Computed values

LDA predicts that RuGe [Pm-3m, No. 221] has a polycrystalline shear modulus in the Voigt-Reuss-Hill approximation of 86.04 GPa, a VRH Young's modulus of 231.6 GPa, an elastic constant C11 of 456.6 GPa, an elastic constant C12 of 147.4 GPa, an elastic constant C44 of 56.86 GPa and a Hill-averaged Poisson ratio of 0.346.